Task: estimate the PET-OMat-S (machine-learned potential) result for TiW2NbO8 (Cmm2, No. 35) (remark: doubtful: it relaxed to a cell whose proportions differ from the given one's by over 8%).
Answer: frequency of the lowest Γ-point optical mode (negative values denote imaginary frequencies) -123.3 cm^-1

Q: What does EAM (force field) give for Ni2AuCu(110) (P4mm, No. 99) (thickness t = 7.7 Å)?
A: The surface energy is 1.4 J/m2.

Q: What does PET-OMat-S (machine-learned potential) give for MgLaRhGe2 (I-4m2)?
A: The isotropic shear modulus μ (Hill approximation) is 48.90 GPa, the modulus of elasticity (Hill average) is 124.3 GPa, the C11 is 134.7 GPa, the C12 is 68.11 GPa, the C13 is 64.01 GPa and the C33 is 153.2 GPa.

Task: estimate the PBEsol+DMFT result for Br on the Cl site (BrCl) in CrFCl2 (Immm, No. 71) (1 of 16 replaced).
Answer: maximum dynamically screened moment of a d shell in the paramagnetic state 3.023 μ_B and max. d-shell μ_inst 3.166 μ_B

Q: What does HSE06 give for As on the Se site (AsSe) in NaHSe (Ama2, No. 40) (1 of 16 replaced) (remark: doubtful: the result may have an error that comes from the set-up or the analysis)?
A: The largest local magnetic moment (spin contribution) is 0.095 μ_B.

Task: estimate the HSE06 result for AgBO2 (C2/c, No. 15).
Answer: theoretical bandgap energy 3.3 eV

Task: estimate the PBEsol+U result for MgMn2SnO6 (R3, No. 146).
Answer: largest local magnetic moment (spin contribution) 4.428 μ_B

Q: What does r2SCAN give for As on the O site (AsO) (next to 4 Sc) in ScO2 (C2/m, No. 12) (1 of 16 replaced)?
A: The net spin magnetic moment per cell is 1 μ_B and the largest local magnetic moment (spin contribution) is 0.173 μ_B.